Calculated properties

* Pca2₁ HfO2 with 6.25% Er on cation sites, compensated by vacancies on 1.56% of O sites, 0 GPa, Hf30Er2O63 quasirandom supercell, single configuration, single domain, 1-axis on the long axis, 3-axis on the polarization vector as defined from cubic fluorite: DFT (LDA) (remark: not checked against measurements) elastic constant C44 90 GPa, elastic constant C55 90 GPa, elastic constant C66 128 GPa
* cyclo[C(CH2CH3)CH2CH2CH2CH2]* → cyclo[C(CH2CH3)CH2CH2CH2CH]* + H* on Al/Ni-terminated NiAl(110): rev-vdW-DF2 C-H distance in the transition state (breaking bond) 1.45 Å, magnitude of the transition state's imaginary frequency (rigid slab) 503 cm-1, net Bader charge on the adsorbate in the transition state 0.08 e, zero-point correction to the forward barrier -0.21 eV
* the reaction AlCl3* → AlCl2* + Cl* on Al-terminated θ-CuAl2(001) precovered with 21.9 Cu per nm², 1.46 nm² cell: RPBE//rev-vdW-DF2 (remark: the layer has a lower arrangement that the search missed; the barrier may be too high, as the path starts above the reactants' lowest state; the saddle has no imaginary mode on a rigid slab; the surface itself rearranges; counts from the reactant's rearranged layer; the top may be too high, as its layer is in a higher form than the reactant's; the layer is metastable; the saddle is mainly another motion than the bond's breaking) energy of the transition state relative to the gas-phase reactant -0.05 eV, energy of the transition state less that on the clean surface, both relative to the gas 0.82 eV
* H interstitial in amorphous Ga2O3, 180-atom supercell, sample 2: DD-PBE0 (remark: a learned potential made the glass; not checked against measurements) transition level below conduction band (+1/-1, between each charge's most stable site, counting only the hydride at -1) 0.64 eV, transition level below conduction band (+1/-1, between each charge's most stable site) 0.64 eV
* H2O2 adsorbed on Si(100)-(2×1), with one F on each dimer atom, coverage 0.85 per nm², intact: r²SCAN+rVV10 (remark: at best metastable, as a reacted form is lower in r2SCAN+rVV10) net Bader charge on the adsorbate 0.00 e, vacuum level shift on adsorption -0.50 eV
* pristine Mo(110) compared to a-HfO2 with a surface OH density of 6.7 per nm², initial uptake of tetrakis(dimethylamido)hafnium after the inhibitor (dimethylamino)trimethylsilane (100 Pa; a layer with a one-molecule gap in each cell wherever it stays), precursor pressure of 10 Pa: transition-state theory on rev-vdW-DF2//r²SCAN+rVV10 (no better than guessing on published processes) (remark: this method missed its lab check on sticking probabilities; first steps on ideal surfaces, not a film's selectivity; one patch of a glass that a learned potential made; this approach missed its lab check on selectivity; uptake on HfO2 is rough; uptake on Mo(110) may be too high) log10 of the uptake rate on Mo(110) over that on HfO2 (150 °C) 3.1, log10 of the uptake rate on Mo(110) over that on HfO2 (250 °C) 4.3
* amorphous In-Ga-Zn oxide (In:Ga:Zn = 5:1:6), Zn atom (neighbours O at 1.93, 1.96, 1.97 and 2.01 Å; nearest metal Zn at 2.73 Å), defect-free, quenched sample 1: LAK ΔSCF on r²SCAN geometries (remark: not checked against measurements; a learned potential made the glass) core-level Zn 2p binding-energy shift (relative to its element's mean in the defect-free film) -0.18 eV
* Mg at the Σ5 symmetric tilt GB in bcc Mo with boundary plane (210) and tilt axis [001], substituted for Mo, areal solute concentration 1.13 atoms/nm²: DFT-r2SCAN shortest Mg-Mo distance 2.87 Å, Bader charge of the Mg solute 1.57 e, expansion normal to the boundary, relative to the clean one 0.02 Å
* m-hafnium oxide, complex of a substitutional nitrogen impurity at the oxygen site and a substitutional nitrogen impurity at the oxygen site (N_O–N_O), charge +2, at a 3-fold site of O, C1 symmetry, local vibrational mode: the only one, mainly a stretch of N-N: DFT-r2SCAN (remark: its lab check passed, but had no case like this; the ground state's spin is unsure) isotope shift of the harmonic wavenumber (¹⁵N in place of ¹⁴N at both of the defect's N) -48.6 cm-1
* amorphous SiO2 with 4.1 OH per nm², reaction [C4H7O2]* + MoO2Cl2 → Cl* + [C4H7O2]MoO2Cl at a full inhibitor layer of butanoic acid (bound by nPrCOOH + OH* → C4H7O2* + H2O; 3.4 per nm²), 1.45 nm² cell, gas at 10 Pa: transition-state theory on HSE06-D3(BJ)//r²SCAN+rVV10 (remark: not checked against measurements; one patch of a glass that a learned potential made; the slab has a lower form; with estimated vibrations) log10 of the rate constant of the reaction from the adsorbed state in s⁻¹ (400 °C) -1.8
* initially bare rutile TiO2(110) surface at HF coverage of 7.8 nm⁻², 1.15 nm² supercell: HSE06//r²SCAN+rVV10 (remark: a rebuilt layer, which a real surface needn't reach; sensitive to the slab's thickness) highest occupied level of the slab's upper half (relative to vacuum) -8.17 eV, lowest unoccupied level of the slab's upper half (relative to vacuum) -4.62 eV
* the gas-phase dissociative ionization e⁻ + Si(iPr)F3 → SiF3 + iPr⁺ + 2 e⁻: r²SCAN-D4//ωB97X-D3(BJ) (remark: not checked against measurements) thermochemical threshold energy at 0 K 11.06 eV